First-principles data

Q: What does r2SCAN+rVV10 give for 1L-SnSe in the SnS-type phase (at +4% strain along the armchair axis with the other axis held, uniform polarization reversal at fixed lattice, s is the path length over all atoms) (remark: not checked against measurements)?
A: The ΔE(s = 0 → 0.15 Å) is 24.4 meV per 4-atom cell, the ΔE(s = 0 → 0.33 Å) is 99.3 meV per 4-atom cell, the ΔE(s = 0 → 0.51 Å) is 132.4 meV per 4-atom cell, the ΔE(s = 0 → 0.73 Å) is 105.5 meV per 4-atom cell and the ΔE(s = 0 → 0.89 Å) is 95.6 meV per 4-atom cell.

Task: estimate the ωB97M-V/C-PCM//B3LYP-D4 with no outer waters and a literature proton hydration energy result for the dissociation of aqueous [Ru(OH)₃(H₂O)₃] into H⁺ and [Ru(OH)₄(H₂O)₂]⁻ (remark: the same calculation in ωB97M-V/SMD missed its lab check).
Answer: acid dissociation exponent at 25 °C 12.8

Task: estimate the r2SCAN+rVV10 result for tetragonal P42/nmc ZrO₂ with B substituting 6.25% of the cation sites and charge-compensating vacancies on 1.56% of the O sites (0 GPa, Zr₃₀B₂O₆₃ quasirandom supercell, single configuration) (remark: this method missed its lab check; the tetragonal cell is distorted, and is tetragonal only on average).
Answer: total energy relative to the ferroelectric orthorhombic phase (Pca21) -26.7 meV per formula unit

Q: What does ωB97M-V//PBE0-D3(BJ) give for the gas-phase reaction AsH2(NMe2) → AsH3 + MeN=CH2 (remark: not checked against measurements)?
A: The one-step enthalpy of the transition state relative to the reactants at 298 K is 335.9 kJ mol⁻¹, the one-step free-energy barrier, ΔG‡, at T = 298 K and p = 1 bar is 337 kJ mol⁻¹, the one-step free-energy barrier, ΔG‡, at T = 500 K and p = 1 bar is 338 kJ mol⁻¹ and the one-step free-energy barrier, ΔG‡, at T = 700 K and p = 1 bar is 338 kJ mol⁻¹.

Task: estimate the scalar-relativistic CCSD(T) result for the chlorine–thallium neutral-atom pair in isolation (lowest state found, E(AB) − E(A) − E(B)) (remark: not checked against measurements; lacks spin-orbit coupling, which matters here).
Answer: interatomic potential energy U(r) at r = 1 Å 157.6 eV, interatomic potential energy U(r) at r = 1.1 Å 102.9 eV, interatomic potential energy U(r) at r = 1.2 Å 67.93 eV, interatomic potential energy U(r) at r = 1.3 Å 44.75 eV, interatomic potential energy U(r) at r = 1.4 Å 28.97 eV and interatomic potential energy U(r) at r = 1.5 Å 18.12 eV

Task: estimate the PBE0-D3(BJ) result for the gas-phase reaction [AgH]2 → 2 AgH (remark: not checked against measurements).
Answer: ΔH_diss at 298 K 105.4 kJ mol⁻¹ and reaction entropy ΔSr (298 K, 1 bar) 110 J/(mol K)

Q: What does r2SCAN give for an O atom (bonded to 3 Ga and 1 Zn; to 2 Ga and 1 Zn without the defect; 2.80 Å from the defect) at interstitial H (charge -1; as a hydroxyl; nearest metals Ga at 2.4 Å, Ga at 2.7 Å, In at 2.7 Å, Ga at 2.8 Å and Ga at 3.1 Å) in amorphous InGaZnO_x (In/Ga/Zn molar ratio 2/1/1) (remark: such values missed their lab check; a learned potential made the glass; the structure isn't a minimum in HSE06; it may ionize in a larger cell; metals trap two of the electrons, and in HSE06 such forms are almost never as stable as charge +1)?
A: The C_Q (e²qQ/h) of ¹⁷O is 4.02 MHz and the quadrupolar asymmetry parameter ηQ is 0.34.

Q: What does LDA give for Hf₀.₅Zr₀.₅O₂:Ga (Pca2₁, 6.25% cation-site substitution, 1.56% of O sites vacant for charge balance) ((111) epitaxial film, biaxial strain of +2%, alloy modelled by one Hf₁₅Zr₁₅Ga₂O₆₃ SQS, spatially uniform switching by oxygen transit through the metal planes, via Pbcm) (remark: not checked against measurements)?
A: The barrier height for polarization switching is 156.6 meV per formula unit, the E_reversed − E_initial (dopants fixed in place) is 12.0 meV per formula unit and the switched charge density along c divided by two (Ps) is 73.2 μC/cm2.

Q: What does RPBE//rev-vdW-DF2 give for splitting of Al(CH₃)F₂* into AlF₂* and CH₃* on Al-terminated γ-TiAl(110) (remark: this method puts whole depositions too far uphill)?
A: The ΔrE for separately adsorbed species is 0.50 eV.

Task: estimate the RPBE-D3//r2SCAN+rVV10 result for WF₆ on unpassivated GaN(101̄0) (1.01 intact molecules per nm²) (remark: not checked against measurements; partly dissociated, with a bond stretched by over 18%).
Answer: E_ads (negative for stable adsorption) -1.73 eV

Task: estimate the rev-vdW-DF2 result for a single Ru-for-Ni substitution 1.6 Å under the mixed Ni–Si termination of NiSi(010) (crystal axes b, a, c in order of increasing length) (remark: this method missed its lab check on pure metals).
Answer: Ru-for-Ni substitutional energy E_subst (reference states: pure solid Ru, pure ferromagnetic solid Ni) 0.11 eV and impurity segregation energy, E(this site) − E(same site type 5.0 Å deep) -0.02 eV

Q: What does HSE06 give for B-substituted wurtzite AlN (8.33% of all cation sites) with neighboring c-plane cation layers filled one by one (Al₄₄B₄N₄₈ cell at its equilibrium lattice parameters) (remark: this method missed its lab check)?
A: The computed band-gap energy (counting any defect levels) is 5.0 eV.

Q: What does HSE06 on r2SCAN+rVV10 geometries give for an unsupported (110) nanosheet comprising 6 cationic layers of t-HfO₂ (P42/nmc) (indexing cell 3.6 Å × 3.6 Å × 5.2 Å, O-to-NH substitution density of 1 per 26 Å² per side) (remark: not checked against measurements; the film left that phase as it relaxed, and what it became depends on the search; the bare film was held to its symmetry)?
A: The E(products) − E(reactants) per O replaced by NH when the bare slab reacts with NH₃ and liberates H₂O is 0.017 eV.

Q: What does ωB97X-D3(BJ) give for gaseous [(ZnBr2)2]⁺ (doublet, cation of: zinc dibromide dimer)?
A: The Hirshfeld q_min(Zn) is 0.47 e, the highest q_Hirshfeld among the Zn atoms is 0.54 e, the Hirshfeld q_min(Br) is -0.17 e, the highest q_Hirshfeld among the Br atoms is 0.12 e, the Hirshfeld spin on each Zn is 0.01 and the minimum Hirshfeld spin population on any Br atom is 0.00.

Q: What does r2SCAN give for the C11b MoSi₂(110)/H/C11b MoSi₂(110) junction with 7.1 H atoms/nm² (layers listed bottom to top, close-packed directions aligned) (remark: this method missed its lab check; an idealized interface; a lower structure may exist)?
A: The work of separation for the easiest cleavage plane is 3.32 J/m2.

Task: estimate the ωB97X-D3(BJ) result for the transition state of the gas-phase protolysis Ru(C2H5)Cp(CO)2 + CH3CH(CH3)OH → Ru(CH3CH(CH3)O)Cp(CO)2 + C2H6 (on the singlet surface).
Answer: distance between the Ru and C atoms of the bond being broken 2.37 Å, MBO of the breaking Ru–C bond 0.47, distance between the H and O atoms of the bond being broken 1.38 Å, MBO of the breaking H–O bond 0.29, r(Ru–O) for the bond being formed 2.18 Å and Mayer bond index for the forming Ru-O bond 0.38

Task: estimate the scalar-relativistic LDA result for the neon–thallium neutral-atom pair in isolation (lowest electronic state found, classical scattering, repulsive part of the potential, vs. center-of-mass energy) (remark: not checked against measurements).
Answer: momentum-transfer cross section at 100 eV 3.72 Å², momentum-transfer cross section at 300 eV 2.23 Å², momentum-transfer cross section at 1000 eV 1.14 Å² and momentum-transfer cross section at 3000 eV 0.564 Å²

Task: estimate the r2SCAN result for Pca2₁ ZrO₂ with 12.5% Ti on the cation sites ((111)-oriented film at -2% biaxial strain, single Zr₂₈Ti₄O₆₄ special quasirandom structure) (remark: not checked against measurements).
Answer: a-axis lattice constant 5.229 Å, unit-cell parameter b 4.991 Å and cell parameter c 5.036 Å

Q: What does r2SCAN give for the Ge–H complex (Ge_C–Hᵢ) in cubic diamond (carbon) (ground-state structure at each charge state q)?
A: The charge-state +1 relaxation volume, Fermi level pinned to the valence band edge is 15.4 Å³, the defect relaxation volume in charge state +1 at EF = E_CBM is 16.3 Å³, the biaxial strain coefficient of the defect formation energy ((001) plane, tensile positive), lowest value over all orientations, charge state +1, Fermi energy at the valence-band edge is -778 meV/%, the biaxial strain coefficient of the defect formation energy ((001) plane, tensile positive), highest value over all orientations, charge state +1, Fermi energy at the valence-band edge is -773 meV/%, the strain derivative of the defect formation energy for uniaxial stress along [110] (tensile strain positive), charge state +1, EF at the VBM, minimum over defect orientations is -462 meV/% and the maximum strain derivative of the defect formation energy over orientations, uniaxial tension along [110], charge state +1, Fermi level at the VBM is -301 meV/%.

Task: estimate the scalar-relativistic ωB97M-V result for an isolated pair of neutral Ir and Pb atoms (lowest electronic state found, relative to the separate atoms) (remark: not checked against measurements).
Answer: interatomic potential energy U(r) at r = 0.45 Å 8217.1 eV, interatomic potential energy U(r) at r = 0.5 Å 5706.2 eV, interatomic potential energy U(r) at r = 0.6 Å 2982.1 eV, interatomic potential energy U(r) at r = 0.7 Å 1676.6 eV, interatomic potential energy U(r) at r = 0.8 Å 984.0 eV and interatomic potential energy U(r) at r = 0.9 Å 597.9 eV

Q: What does r2SCAN with HSE06 band edges give for a S dopant on an As site (S_As) in zinc-blende aluminium arsenide (μi = μi(pure element) for every species) (remark: not checked against measurements)?
A: The midgap formation energy is -0.56 eV and the stable charge state q at midgap EF is 1 e.

Task: estimate the RPBE on r2SCAN geometries result for the recoil ejection of Si from the surface of bare (100) face of Si with tilted dimers in p(2×2) periodicity (kick along the outward normal to the Si atom, which has 4 Si-Si bonds to the surface and lies 1.46 Å below the highest atom, 1.18 nm² cell at 0 K) (remark: the same calculation in r2SCAN missed its lab check on differences between elements' cohesive energies).
Answer: frozen-geometry removal energy E_rem of neutral Si 7.33 eV

Q: What does PBEsol give for S substituting for Ru at the Σ3 (111)[1-10] symmetric tilt grain boundary in CsCl-type RuAl (one solute atom per 0.62 nm²) (remark: not checked against measurements; the fracture surfaces are metastable)?
A: The change in Griffith work of interfacial separation per solute atom (Rice-Wang, negative if embrittling), solute at the energetically preferred site on either fracture surface is -2.72 eV.

Q: What does RPBE//r2SCAN+rVV10 give for the removal of one surface atom as Ru(g) on initially bare Ru(0001), after adsorbing 4.0 H per nm² (0.76 nm² cell) (remark: not checked against measurements; an upper bound)?
A: The energy cost of removal at the easiest site found, with any ligands abstracted from the surface is 7.50 eV.

Task: estimate the r2SCAN result for a Ga atom (neighbours O at 1.81, 1.81 and 1.88 Å; nearest metal Zn at 2.54 Å; 3.49 Å from the defect) at an O vacancy holding one H (charge 0; as H on metal; the missing O was bonded to 1 In and 2 Zn; nearest metals Zn at 1.9 Å, In at 2.4 Å, Zn at 2.9 Å, Ga at 3.1 Å and Ga at 3.4 Å) in low-density a-InGaZnO₄ model with ρ = 5.24 g·cm⁻³ (remark: a learned potential made the glass; the structure isn't a minimum in HSE06; this form is never the stable one in HSE06).
Answer: atomic s spin population ρs in the PAW sphere 0.046 electrons, p-electron spin moment of the atom within its PAW sphere 0.099 electrons and spin-up minus spin-down d occupation in the atom's PAW sphere 0.019 electrons

Task: estimate the PBE0-D3(BJ) result for gaseous Hf(CH3)2Cp2.
Answer: d_min(Hf-C), centre to ligand 2.248 Å, maximum Hf-C bond length (center to ligand) 2.53 Å, q_IAO(Hf) of the central atom 1.31 e and QTAIM charge on the central Hf atom 2.19 e

Task: estimate the HSE06 on r2SCAN geometries result for In2O3 (Ia-3) with Ta on 3.12% of the In sites (9.5×10²⁰ cm⁻³) (periodic array of neutral dopants, site beside 6 O, at the undoped r2SCAN lattice, site symmetry 2, no spin-orbit coupling) (remark: not checked against measurements; another form is close in energy, and other methods may prefer it).
Answer: EF relative to the CB edge (undoped host, rigid bands, equal number of added electrons) 1.708 eV and D(EF) for rigid bands of the pure host at matched electron density 2.3e+21 per eV per cm³

Task: estimate the r2SCAN ΔSCF on r2SCAN+rVV10 geometries result for a surface Ge atom (bonded to 3 Ge, and to Si of the adsorbate; 0.4 Å below the adsorbate-free surface's top heavy atom) beside reacted SiH2Cl2 (split into ClH2Si (on Ge) and Cl (on Ge)) on bare (100)-oriented germanium surface with asymmetric dimers in a primitive (2×2) pattern (at a coverage of 0.78/nm²) (remark: its lab check passed, but had no case like this; a 3p hole stands in for the 3d one; other products may be lower).
Answer: Ge 3d5/2 core-level binding energy (CLBE, from the surface's pre-adsorption vacuum level, aligned to one measured peak) 33.86 eV, EB(Ge 3d5/2) − EB(substrate Ge 3d5/2) 0.06 eV, initial-state component of the Ge 3d5/2 binding energy shift with respect to the substrate line -0.04 eV and final-state component of the Ge 3d5/2 CLS (referenced to the substrate line) 0.10 eV

Task: estimate the r2SCAN result for the Ti_Al-C_i pair in copper dialuminide [#140] (θ phase structure, 96-site supercell, 2.01 Å apart, sharing 2 host neighbours, C beside 2 Al and 2 Cu).
Answer: change in relaxation volume upon pair formation -1.7 Å³, maximum host-atom displacement 0.48 Å, q_Bader(Ti) 1.22 e, closest Ti-Al contact 2.73 Å, Ti off-site displacement 0.44 Å and q_Bader(C) -2.33 e

Q: What does PBE0-D3(BJ) give for the gas-phase reaction AlMe2(NiPr2) → AlHMe2 + iPrN=CMe2 (remark: not checked against measurements; the saddle lies below the separated products)?
A: The one-step enthalpy of the transition state relative to the reactants at 298 K is 122.7 kJ mol⁻¹ and the molar entropy of activation for one step at 298 K and 1 bar is -8 J/(mol K).

Q: What does PBEsol give for H at the Σ5 (001) twist grain boundary in bcc Mo (one solute atom per 0.99 nm²) (remark: the same calculation in r2SCAN missed its lab check)?
A: The energy change on moving the solute from an interstitial site in bulk Mo to the most stable segregation site is -0.97 eV.

Task: estimate the r2SCAN result for an O atom (bonded to 4 In; to 3 In without the defect; 2.90 Å from the defect) at interstitial H (charge +1; as a hydroxyl; nearest metals In at 2.5 Å, In at 2.6 Å, In at 2.8 Å, In at 2.9 Å and In at 2.9 Å) in amorphous In-Ga-Zn oxide (In:Ga:Zn = 10:1:1) (remark: not checked against measurements; a learned potential made the glass; the structure isn't a minimum in HSE06; includes a lasting rearrangement of the glass; without the cell's charged background, about 0.2 eV higher per unit of positive charge; with the core hole its sign may differ).
Answer: initial-state O 1s core-level shift (CLS) from the mean O binding energy in the defect-free film 0.19 eV and defect-induced initial-state shift in the O 1s binding energy of the same atom 0.27 eV